Calculated properties

compound  space group  case  method  remark  result
Au2LaNi  Cmcm  -  PBEsol  -  lowest optical-branch frequency at the BZ center (negative for an imaginary mode) 63.98 cm^-1
Ag3CuTi4Zr4  I4mm  -  PBEsol  -  ρ 7.217 g/cc; mean nearest-neighbour distance 2.797 Å; a 4.862 Å; c-axis length 18.37 Å; mean interatomic distance between silver and its 14 nearest neighbouring atoms 3.061 Å; mean interatomic distance between copper and its 14 nearest neighbouring atoms 3.047 Å
Co2CuSn4(0001) surface  R-3m  8.7 Å thin film  HSE06  -  vacuum work function 4.16 eV
ScCuSe2  C2/m  (100) surface, 12.5 Å film  BEEF-vdW  -  calculated E_g 0.74 eV
Au3GeSr  C2/m  neutral antisite Au on the Ge sublattice, 30-atom supercell, referenced to the pure elements  r²SCAN  -  defect formation energy 0.38 eV
Pt4Rh4Ru  -  (100) film, thickness ≈ 8 Å, indices referred to the ordered cell, Ni substituted for the outermost Pt  PBEsol  -  mean nearest-neighbour distance 2.533 Å; distance between the outermost atomic planes 6.489 Å; distance from a substituted site to the nearest host atom in the film 2.504 Å
TaAsTe  Immm  (001) surface, 19.3 Å film  MS0  -  electronic density of states near the Fermi level (within about 0.2 eV) 0.579 states/eV per atom
Te3V  P21/m  -  rev-vdW-DF2  -  magnetic moment per atom 0.13 μ_B/atom
SrY2F8  C2/m  -  HSE06  -  volume per atom 13.3 Å^3/atom
C2Ge5Si9  Pm  In-for-Si substitution (site 4 of 9), 1 in every 18 substituted  SG4  -  substitution energy E_sub 1.22 eV
CaGe2O5  P-1  Na substituting for Ge (site 1 of 3), 1 in 8  PBEsol  -  cell spin magnetic moment 3 μB
BaCaNi2Si2  P4mm  Au-for-Ni substitution, 1 in every 8 substituted  SG4  -  electronic density of states near the Fermi level (within about 0.4 eV) 0.697 states/eV per atom
Ca2PdH4  I4/mmm  (100) surface, 5.3 Å film  r²SCAN  -  vertical distance between the film's topmost and bottommost nuclei 4.361 Å; min. internuclear distance 1.643 Å
In3Al2P5  C2/m  (010) surface, 7.5 Å film  r²SCAN  -  vacuum work function 4.90 eV
In3Ir2Mg3Rh  P-62m  neutral In vacancy, supercell of 27 atoms  BLYP  -  electronic density of states near the Fermi level (within about 0.4 eV) 0.433 states/eV per atom
Ga3RhSc2  P63/mmc  Zn-for-Ga substitution, 1 in every 18 substituted  vdW-DF2  doubtful: the average over energy may be far from the value at the Fermi level itself, and can even change the other way  electronic density of states near the Fermi level (within about 0.4 eV) 0.663 states/eV per atom
Cr5V3  Im-3m  neutral antisite vanadium on the Cr sublattice (next to 8 Cr), Cr-rich environment, 32 atoms per supercell  r²SCAN  -  defect formation energy -0.55 eV
BC3Hf2  Imm2  -  mBEEF  -  electronic density of states near the Fermi level (within about 0.4 eV) 0.284 states/eV per atom
Cr3Si-type Mo3Sn  -  Zr-for-Mo substitution, 1 in every 24 substituted  SOGGA  -  electronic density of states near the Fermi level (within about 0.4 eV) 0.552 states/eV per atom
C3Cr2La2  C2/m  neutral interstitial N, 28-atom supercell, referenced to the pure elements  r2SCAN+SOC  doubtful: it includes the strain energy of another functional's geometry  defect formation energy -1.02 eV
GeHgSe(11-20) surface  P3m1  9.8 Å thin film  WC  -  calculated E_g 0.68 eV
Mn4TiZr(10-10) surface  P-3m1  4.1 Å thin film  PBEsol  doubtful  magnetic moment per atom 0.89 μ_B/atom
BaCoO8Se2  R-3  -  optPBE-vdW  -  max. atomic spin moment m_s 2.605 μB
C15 Ni2Zr  -  -  r²SCAN  -  ΔH_f -0.39 eV/atom
Cs3ZnH5  I4/mcm  Ga substituting for Zn, 1 in 4  r²SCAN  -  calculated width of the largest electronic gap close to E_F 2.884 eV; calculated energy gap between occupied and unoccupied states 0.000 eV
GeLi2S4Zn  C2  -  PBEsol  -  photon energy at which the absorption coefficient reaches 10 μm⁻¹ 3.138 eV; 589 nm reflectivity 19.51 %; refractive index at 589 nm 2.582; k at 589 nm 0.000; refractive index at 193 nm 2.292; k at 193 nm 1.722
GeNb5  Cmmm  neutral Ge vacancy, supercell of 24 atoms  r²SCAN  -  largest displacement magnitude among host-lattice atoms 0.104 Å
MgPt7  Fm-3m  -  PBEsol+SOC  -  electronic density of states near the Fermi level (within about 0.4 eV) 0.989 states/eV per atom
C5Ta2Zr3  C2/m  -  r²SCAN  -  min. internuclear distance 2.250 Å
Fe3Co4  I4/mmm  -  PBEsol  without LO-TO splitting  top zone-centre optical mode 303 cm^-1
YSeF  P63/mmc  (11-20) surface, 5.9 Å film  r²SCAN  -  VBM depth below vacuum 5.92 eV
chromium diphosphide  -  (100) film, slab thickness of about 7 Å  PBEsol  -  a 2.972 Å; lattice parameter b 7.003 Å; mean nearest-neighbour distance 2.296 Å; distance between the outermost atomic planes 5.316 Å